Computed values

Within RPBE//rev-vdW-DF2, the reaction Al(N(CH3)2)3* → Al(N(CH3)2)2* + N(CH3)2* on Al/Ni-terminated NiAl(110) precovered with 2.4 dmap per nm² (1.64 nm² cell, dmap: 1-dimethylamino-2-propoxide) (remark: the layer has a lower arrangement that the search missed; the surface itself rearranges; the layer rearranges into a higher form than its reference, and a lower one may exist; any barrier to entering the layer is left out) is found to have an energy of the transition state relative to the gas-phase reactant of 2.19 eV.

Within RPBE//rev-vdW-DF2, the reaction Rh(acac)(cod)* → Rh(CH3C(O)CHC(CH2)O)(cod)* + H* on Rh(211) precovered with 11.2 B per nm² (1.78 nm² cell, acac: acetylacetonate, cod: 1,5-cyclooctadiene) (remark: the surface itself rearranges; the reactant is unbound in this method, so this means little) is found to have an activation barrier from the adsorbed reactant of 0.63 eV.